According to DFT (r2SCAN), Pt dopant on the interfacial Ti site of the Ti5Si3(0001)/Si(111) contact (0.49×10¹⁴ per cm²) (remark: another sort of site lies lower; the contact is strongly strained; an idealized interface; this method failed its lab check) has a segregation energy from bulk Ti5Si3 of -0.92 eV. At the hybrid DFT (HSE06) level, substitutional S on the Ge site at the GaAs/Ge(001) interface (1.55×10¹⁴ per cm²) shows a segregation energy relative to bulk germanium of -0.74 eV and a change in the band discontinuities (GaAs minus germanium) of 0.46 eV. According to DFT (r2SCAN), the B-for-Al or B-for-Ga substitution at the heterointerface of AlN on (0001)-oriented GaN (2.85×10¹⁴ per cm²) has a segregation energy from bulk GaN of 0.00 eV, a segregation energy from bulk AlN of -0.14 eV and a partitioning energy (bulk AlN minus bulk GaN) of 0.14 eV. At the hybrid DFT (HSE06) level, B in place of Ge or Si at the interface of Si0.5Ge0.5 on Si(001) (1.69×10¹⁴ per cm²) (remark: the alloy is an ordered stand-in) shows a segregation energy relative to bulk silicon of -0.19 eV, a segregation energy from bulk Si0.5Ge0.5 of 0.07 eV and a ΔE for impurity transfer (bulk Si → bulk Si0.5Ge0.5) of -0.26 eV.